{"formula": "Al4SiC4", "sg": "Pnma", "xc": "HSE", "HSE06 Fermi surface complexity factor for electrons": 2.5, "HSE06 electron effective mass along the lightest direction [mₑ]": 0.26, "largest principal electron effective mass (HSE06) [mₑ]": 0.54, "minimum vertical separation between the two lowest conduction bands near the CBM (HSE06) [eV]": 0.00, "assured electron complexity factor (HSE06)": 1.3, "assured HSE06 electron DOS effective mass [mₑ]": 0.42}
{"formula": "SbTe₃Y₄", "sg": "Cmmm", "xc": "r²SCAN", "atomic volume [Å^3/atom]": 29.5}
{"formula": "NbGeSb", "sg": "P4/nmm", "xc": "r²SCAN+rVV10", "net spin moment [Bohr magnetons per atom]": 0.00}
{"formula": "orthorhombic N₅Ta₃", "xc": "r²SCAN, under hydrostatic pressure", "hydrostatic bulk modulus [GPa]": 259}
{"formula": "2H-CSi", "sg": "P6₃mc", "case": "Feᵢ defect", "xc": "r²SCAN, against HSE06's band edges", "E_C − E_D [eV]": 1.27, "acceptor ionisation energy (E_A − E_V) [eV]": 3.09, "depth of the defect's deepest level from the nearer band edge [eV]": 1.28}
{"formula": "Bi12In3CrO28", "sg": "P1", "case": "(010) surface", "xc": "r²SCAN", "surface energy γ [J m-2]": 0.47}
{"formula": "O₂Sc₂Te", "sg": "I4/mmm", "xc": "r²SCAN", "net spin moment [Bohr magnetons per atom]": 0.00}
{"formula": "InSbSe₃", "sg": "Pnma", "case": "Ge_In defect", "xc": "the study of a defect in HSE06 (with r²SCAN's lattice and size correction)", "donor ionisation energy E_C − E_D calculated with HSE06 [eV]": 0.49, "HSE06 defect acceptor level above the VBM [eV]": 1.24, "distance of the deepest charge transition level from the closer band edge, calculated with HSE06 [eV]": 0.49}
{"formula": "Ba₂O₈Si₃", "sg": "P2₁", "case": "Znᵢ defect", "xc": "the study of a defect (r²SCAN, against HSE06's band edges)", "E_form (mid-gap Fermi level, growth conditions favoring the defect) [eV]": 1.27, "energy to form the interstitial from its elemental reservoir at a mid-gap Fermi level [eV]": 1.27}
{"formula": "MgSe₄Zn₃", "sg": "I4̄2m", "xc": "HSE06 with spin-orbit coupling where it matters, at 300 K", "hole density-of-states effective mass (HSE06) [mₑ]": 1.19}
{"formula": "Ga₇Pd₄Y₃", "sg": "C2/m", "case": "(201̄) surface", "xc": "r²SCAN+rVV10", "E_vac − E_F [eV]": 4.22}
{"formula": "GaHgSbTe", "sg": "Pmn2₁", "xc": "the study of doping limits (r²SCAN+rVV10, against HSE06's band edges)", "p-type doping limit above the VBM [eV]": 0.00}
{"formula": "Al₄HoTi₂", "sg": "I4/mmm", "xc": "r²SCAN", "bulk modulus B_0 [GPa]": 102}
{"formula": "PtAu2Sn4", "sg": "C2/m", "case": "(10-1) surface", "xc": "RPBE", "surface energy γ [J m-2]": 0.50}
{"formula": "O₆Pb₄Ti", "sg": "Cc", "case": "(010) surface", "xc": "r²SCAN", "surface energy γ [J m-2]": 0.36}
{"formula": "CN₃Zr₄", "sg": "R3̄m", "case": "(011̄8) surface", "xc": "RPBE", "RPBE ΔE_ads(*H) [eV]": -0.03, "adsorption energy of OH calculated with the RPBE functional [eV]": -1.321, "relative adsorption energy E_ad(H) − E_ad(OH) at the RPBE level [eV]": 1.29}
{"formula": "AsBe₂Ge₂P₃", "sg": "C2", "xc": "HSE06 with spin-orbit coupling where it matters, averaged at 300 K, over all directions", "average effective mass of holes with the HSE06 hybrid functional [mₑ]": 0.37}
{"formula": "F₄HKOTe", "sg": "P2₁", "xc": "HSE", "calculated band gap E_g [eV]": 6.79}
{"formula": "CdSb₂Zn", "sg": "P2₁2₁2₁", "xc": "r²SCAN", "heat of formation [eV atom⁻¹]": -0.07}
{"formula": "BiO₃Sr", "sg": "P2₁/c", "case": "Sᵢ defect", "xc": "r²SCAN", "S binding energy (one added atom) [eV]": 0.04, "relaxation volume of one S interstitial [Å³]": 61.5}
{"formula": "Bi₂O₅Zr", "sg": "Pnma", "case": "Niᵢ defect", "xc": "r²SCAN, against HSE06's band edges", "E_C − E_D [eV]": 0.94, "depth of the defect's deepest level from the nearer band edge [eV]": 0.94}
{"formula": "AlPSeZn", "sg": "R3m", "case": "(112̄0) surface", "xc": "r²SCAN", "surface energy γ [J m-2]": 0.72}
{"formula": "O₇Pr₃Sb", "sg": "Cmcm", "xc": "HSE", "remark": "without spin-orbit coupling", "minimum vertical separation between the two lowest conduction bands near the CBM (HSE06, up to 5 eV) [eV]": 1.15}
{"formula": "Ag₃Hg₂In₃Te₈", "sg": "P4̄", "xc": "r²SCAN", "high-frequency dielectric constant ε_∞ (r2SCAN)": 11.48}